[HISS] thortveitite-type indium disilicate, Nb substitutional on Si (NbSi), 25% Nb (remark: doubtful: the result may have an error that comes from the set-up or the analysis): calculated largest spacing between adjacent energy levels near the Fermi level = 3.389 eV, calculated HOMO-LUMO gap = 1.898 eV
[r2SCAN] Sr2Ga2Ge (C2/m), (010) surface, 6.3 Å film: mean density of states in a window of roughly ±0.2 eV centred on EF = 0.500 states/eV per atom
[HSE06] Pt2CuGa (P4/mmm), Au substitutional on Pt (AuPt), 6.25% Au: mean density of states in a window of roughly ±0.4 eV centred on EF = 0.176 states/eV per atom
[r2SCAN] Ni2PtAg5 (Cmmm): mean density of states in a window of roughly ±0.4 eV centred on EF = 0.938 states/eV per atom, G_VRH = 37.52 GPa, isotropic Young's modulus in the Voigt–Reuss–Hill (VRH) scheme = 103.0 GPa, mixing energy relative to Pt3Ag5 and Ni3Ag5 in the Cmmm structure = -11.17 meV per atom, polycrystalline Poisson's ratio ν (Hill average) = 0.372, longitudinal sound velocity vl (polycrystalline) = 3.993 km s⁻¹
[vdW-DF3-opt1] Ti3MoRh2 (P4/mmm), (110) surface, 8.8 Å film (remark: doubtful: it includes the strain energy of another functional's geometry): specific surface energy = 2.38 J/m^2
[r2SCAN] Sn6SiO8 (F-43m), Mn substitutional on Sn (MnSn), 8.33% Mn: total spin moment ms of the cell = 5 μB, highest spin magnetic moment among all atomic sites = 4.133 μB
[r2SCAN] orthorhombic CaVO3 (Pnma), Sc substitutional on Ca (Sc(Ca)), 1 in 8: ΔE_sub = -1.39 eV
[PBEsol] Sr2Cu3O5 (Cmmm), As substitutional on Cu (AsCu) (site 1 of 2), 1 in 12: mean density of states in a window of roughly ±0.4 eV centred on EF = 0.220 states/eV per atom
[r²SCAN+rVV10] Mg7Au (Fm-3m), Cd substituting for Mg (next to 12 Mg), 1 in 56 (remark: doubtful): mean density of states in a window of roughly ±0.4 eV centred on EF = 0.450 states/eV per atom
[sX-LDA] LiN3 (R-3m), (11-20) surface, 8.1 Å film (remark: doubtful: it includes the strain energy of another functional's geometry): specific surface energy = 0.24 J/m^2
[r2SCAN] Mg3Ni5O8 (R-3m), Cr substitutional on Ni (CrNi) (site 1 of 3), 1 in 10 (remark: not the ground state): total spin moment ms of the cell = 20 μB, highest spin magnetic moment among all atomic sites = 2.616 μB
[r2SCAN] Be2Si2PSbAs2 (P1): CBM effective mass = 0.19 m_e
[PBEsol] Nb4VRu (P4/mmm), Cu substituting for Ru, 1 in 4: mean density of states in a window of roughly ±0.4 eV centred on EF = 1.014 states/eV per atom
[PET-MAD-S 1.6 (machine-learned potential)] La3Y2Sc4Ga6 (F222): isotropic aggregate VS = 2.153 km s⁻¹, Debye characteristic temperature from elastic data = 244.8 K
[PBEsol] Hf3Zr2CN4 (R3m): mean density of states in a window of roughly ±0.4 eV centred on EF = 0.283 states/eV per atom
[HSE06] Bi2Sb4SeTe8, sheet: calculated largest spacing between adjacent energy levels near the Fermi level = 1.127 eV, calculated HOMO-LUMO gap = 1.127 eV